Simulation summary

perovskite LaNiO₃ [#167], substitutional Ca impurity at the La site, 1 in 8 by DFT-PBEsol (remark: doubtful) -> substitution energy 2.69 eV
MgLaRhSi2 [I-4m2], Sb substituting for Si, 1 in 10 by DFT-r2SCAN -> a-axis length 4.203 Å, unit-cell edge length c 10.94 Å, average of the 5 shortest interatomic distances from the doping site 2.736 Å, relative variation of the volume per atom 2.420 %
Rb2TeCl2Br4 [I4/m], Sb substituting for Te, 1 in 4 by DFT-r2SCAN -> substitution energy -0.68 eV
Al1 V7 [#166], substitutional Si impurity at the Al site, 1 in 4 by DFT-r2SCAN -> substitution energy -0.75 eV
Bi2 Hg1 Sn2(001) surface [#2], 17.2 Å film by DFT-HSE06 -> average DOS within approximately ±0.2 eV of the Fermi level 0.392 states/eV per atom
Ca1 In1 N1 Sr1(001) surface [#63], 9.9 Å film by DFT (LDA) -> average DOS within approximately ±0.2 eV of the Fermi level 0.505 states/eV per atom
La2 Mg1 O6 Si1(100) surface [#87], 8.0 Å film by PBEsol+D3(BJ) -> theoretical minimum direct energy gap 3.918 eV
Au4 Cs1 K3 [#229] by AM05 -> E_form -0.12 eV per atom
Ag4 Lu1(100) surface [#87], 9.9 Å film by DFT-HSE06 -> average DOS within approximately ±0.2 eV of the Fermi level 0.385 states/eV per atom
Al1 Cu3 Ni4(100) surface [#139], 9.0 Å film by HSE12s (remark: doubtful: it includes the strain energy of another functional's geometry) -> E_surf 1.79 J/m^2
N1 Ni3 Pd1 [#12], neutral Ni-site vacancy (site 2 of 3), 30-atom cell, from the pure elements by DFT-r2SCAN -> defect formation energy 0.62 eV
MgPb3S2Se2 [Pmm2], neutral Se vacancy (site 1 of 2), 32-atom cell, from the pure elements by DFT-PBEsol -> defect formation energy 2.24 eV
Bi2 O7 Si2(110) surface [#12], 16.7 Å film by SevenNet-0+D3(BJ) (machine-learned potential) -> E_surf 0.79 J/m^2
NaAgF2 [C2/m], (100) surface, 8.2 Å film by DFT-HSE06 -> E_surf 0.17 J/m^2
Li1 Se2 V1(112̄0) surface [#160], 10.1 Å film by DFT-HSE06 -> electron affinity 4.23 eV
P1 Te2 Y3(101̄0) surface [#164], 3.6 Å film by DFT-r2SCAN -> theoretical Eg 0.00 eV
C2 Ge1 P1 Ti4 [#187], neutral C self-interstitial, 32-atom cell, from the pure elements by DFT-PBEsol -> defect formation energy 1.79 eV
C1 Cr1 N1 Nb1 [#123], neutral C-site vacancy, 32-atom cell by DFT-HSE06 -> average DOS within approximately ±0.4 eV of the Fermi level 0.284 states/eV per atom, cell spin magnetic moment 0.000 Bohr magnetons, highest spin magnetic moment among all atomic sites 2.718 Bohr magnetons
Mo5 V3 [#229], neutral Mo-site vacancy (next to 2 Mo and 6 V), 32-atom cell by AM05 -> average DOS within approximately ±0.4 eV of the Fermi level 0.816 states/eV per atom
Be2 Se1 Te1 [#122], substitutional Bi impurity at the Te site, 1 in 16 by DFT-PBEsol (remark: doubtful: the moment doesn't fit the electron count, so bands are partly filled on this k-mesh) -> cell spin magnetic moment 0.751 Bohr magnetons, highest spin magnetic moment among all atomic sites 0.123 Bohr magnetons
HgZn2S3 [R3], neutral S vacancy (site 1 of 4), 24-atom cell by DFT-r2SCAN -> average outward relaxation of the first-neighbor shell around the defect -0.209 Å, largest displacement magnitude among host-lattice atoms 0.798 Å
Sc3Pt2Au [P4/mmm], neutral Pt vacancy, 24-atom cell, from the pure elements by r2SCAN+SOC -> defect formation energy 2.52 eV
Bi1 Pt2 Sn1 [#59] by WC -> theoretical Eg 0.00 eV
Au4 Mg2 Pd1 Zn1 [#123] by DFT (LDA) -> average DOS within approximately ±0.4 eV of the Fermi level 0.308 states/eV per atom